According to r2SCAN+rVV10 with HSE06 band edges, YZn (111)/Mg2NF (100) (remark: this method failed a lab check: a barrier's change between two metals on one substrate) has an electron barrier of 0.78 eV and a hole barrier of 2.90 eV.
At the r2SCAN+rVV10 with HSE06 band edges level, Pnma PtSi(011) on P4/ncc Sr3SiO5(100) (remark: this method failed a lab check: a barrier's change between two metals on one substrate) shows an electron barrier of 2.25 eV and a hole barrier of 3.37 eV.
According to r2SCAN with HSE06 band edges, In2AsP (001) covered by LaSi2 (remark: this method failed a lab check: a barrier's change between two contacts on one III–V crystal; this method failed a lab check: a barrier's change between two nitrides or other such compounds on Si or Ge) has an electron barrier of -0.43 eV and a hole barrier of 1.18 eV.
According to r2SCAN with HSE06 band edges, Au3Zn on GaP(001) (remark: this method failed its lab check) has an electron barrier of 1.42 eV and a hole barrier of 0.82 eV.
According to r2SCAN+rVV10 with HSE06 band edges, Cmcm YGe(111) on C2/m Al2O3(100) (remark: this method failed a lab check: a barrier's change between two metals on one substrate) has an electron barrier of 2.13 eV and a hole barrier of 4.50 eV.
According to r2SCAN+rVV10 with HSE06 band edges, CuMnAs (001)/BeO (10-10) (remark: this method failed a lab check: a barrier's change between two metals on one substrate) has an electron barrier of 4.62 eV and a hole barrier of 4.98 eV.
According to r2SCAN+rVV10 with HSE06 band edges, TiAl (110)/CdSnAs2 (100) (remark: this method failed a lab check: a barrier's change between two metals on one substrate) has an electron barrier of -0.32 eV and a hole barrier of 0.51 eV.
At the r2SCAN with HSE06 band edges level, AlN (0001) covered by YRh2 (remark: this method failed its lab check) shows an electron barrier of 2.97 eV and a hole barrier of 2.64 eV.
According to r2SCAN with HSE06 band edges, ZnTe (001) covered by Lu (remark: this method failed a lab check: a barrier's change between two contacts on one III–V crystal; this method failed a lab check: a barrier's change between two nitrides or other such compounds on Si or Ge) has an electron barrier of 0.68 eV and a hole barrier of 1.28 eV.
According to r2SCAN+rVV10 with HSE06 band edges, Sb (0001)/Rb2PbCl6 (111) (remark: this method failed a lab check: a barrier's change between two metals on one substrate) has an electron barrier of 0.15 eV and a hole barrier of 2.13 eV.
At the r2SCAN with HSE06 band edges level, ZrAg on SiGe(110) (remark: this method failed its lab check) shows an electron barrier of 0.49 eV and a hole barrier of 0.54 eV.
According to r2SCAN+rVV10 with HSE06 band edges, the interface between Os (0001) and PbWO4 (001) (scheelite type) has an electron barrier of 1.87 eV.